Calculations on a Mg atom occupying a Ga lattice site (MgGa) in GaN (charge -1) with HSE06 yield an on-site spring constant k_min of magnesium in the most compliant direction of 12.9 eV/Å², an on-site IFC of Mg (intermediate axis) of 14.3 eV/Å² and an on-site spring constant k_max of magnesium in the direction of greatest stiffness of 14.3 eV/Å².
Calculations on a Mg interstitial (Mgᵢ) in Si (charge +2) with PBEsol yield a diagonal element of the isotropic on-site force-constant matrix of Mg of 8.4 eV/Å².
With HSE06, we obtain for a Mg atom occupying a Zn lattice site (MgZn) in ZnSe (neutral) a diagonal element of the isotropic on-site force-constant matrix of Mg of 6.7 eV/Å².
Calculations on a Mg interstitial (Mgᵢ) in α-Al₂O₃ (space group #167) (charge +2) with PBEsol yield an on-site spring constant k_min of magnesium in the most compliant direction of 18.2 eV/Å², an on-site IFC of Mg (intermediate axis) of 18.2 eV/Å² and an on-site spring constant k_max of magnesium in the direction of greatest stiffness of 35.0 eV/Å².
With HSE06, we obtain for a Mg atom occupying a Ge lattice site (MgGe) in zinc-blende Ge₀.₅Si₀.₅ (ordered model, charge -2) a diagonal element of the isotropic on-site force-constant matrix of Mg of 8.9 eV/Å².
Calculations on a Mg atom occupying a Be lattice site (MgBe) in wurtzite BeO (space group #186) (neutral) with r²SCAN yield an on-site spring constant k_min of magnesium in the most compliant direction of 19.7 eV/Å², an on-site IFC of Mg (intermediate axis) of 23.6 eV/Å² and an on-site spring constant k_max of magnesium in the direction of greatest stiffness of 23.6 eV/Å².
With PBEsol, we obtain for a Mg atom occupying a B lattice site (MgB) in zinc-blende BP (space group #216) (charge -1) a diagonal element of the isotropic on-site force-constant matrix of Mg of 14.8 eV/Å².
Calculations on Mg on Zn's site in wurtzite ZnO (space group P63mc) (neutral) with HSE06 yield an on-site spring constant k_min of magnesium in the most compliant direction of 12.6 eV/Å², an on-site IFC of Mg (intermediate axis) of 13.8 eV/Å² and an on-site spring constant k_max of magnesium in the direction of greatest stiffness of 13.8 eV/Å².